Simulation summary

[r2SCAN+rVV10] pristine (0001) facet of α-phase Al2O3, surface Al atom (bonded to 3 O, and to C of the adsorbate; 0.5 Å above the adsorbate-free surface's top heavy atom) beside intact adsorbed C2H2, surface concentration Γ = 0.73 nm⁻²: shortest Al–O bond length = 1.72 angstrom, longest Al–O bond length = 1.93 angstrom, Al–C bond length to the adsorbate = 1.92 angstrom